First-principles data

Crystal; System; Theory; Remark; Thermodynamic threshold energy at 0 K [eV]
gas-phase dissociative ionization e⁻ + 4-CF3C6H4NH2 → C7H6F2N (SMILES Nc1ccc([C](F)F)cc1) + F⁺ + 2 e⁻; parent molecule: 4-(trifluoromethyl)aniline; ωB97M-V//ωB97X-D3(BJ); -; 22.58
the gas-phase dissociative electron attachment e⁻ + NH2Cl → NHCl + H⁻; -; ωB97M-V//ωB97X-D3(BJ); not checked against measurements; 3.12
Br⁻ production by DEA to gas-phase SiHClBrI with SiHClI as the neutral fragment; -; CCSD(T)//ωB97X-D3(BJ); not checked against measurements; 0.57
gas-phase dissociative electron attachment e⁻ + Rh(thd) → Rh + thd⁻; thd: 2,2,6,6-tetramethyl-3,5-heptanedionato; PBE0-D3(BJ)//ωB97X-D3(BJ); "not checked against measurements; a ground state's spin is unsure; an atom's spin-orbit lowering may be too small"; 0.52
the gas-phase dissociative electron attachment e⁻ + SrBr → Sr + Br⁻; -; r2SCAN-D4//ωB97X-D3(BJ); not checked against measurements; 0.70
F⁻ production by DEA to gas-phase IF6 with IF5 as the neutral fragment; -; PBE0-D3(BJ)//ωB97X-D3(BJ); not checked against measurements; -2.08
the gas-phase dissociative electron attachment e⁻ + NiClBr → NiCl + Br⁻; -; CCSD(T)//ωB97X-D3(BJ); not checked against measurements; 0.09
dipolar dissociation (DD) channel e⁻ + GaBrI → Br⁻ + [GaI]⁺ + e⁻ (gas phase); -; CCSD(T)//ωB97X-D3(BJ); not checked against measurements; 7.42